crystal  case  theory  remark  mean initial-state chemical shift in O 1s binding energy with respect to the same sites in the defect-free host [eV]
a-InGaZnO4 cooled at a rate of 3 × 10¹² K/s  12 O atoms (those within 4 Å of the defect) at an O vacancy (charge 0; the missing O was bonded to 2 In and 1 Zn; nearest metals In at 1.8 Å, In at 1.9 Å, Zn at 2.0 Å, Ga at 3.0 Å and Zn at 3.4 Å)  r2SCAN meta-GGA  not checked against measurements; a learned potential made the glass  -0.05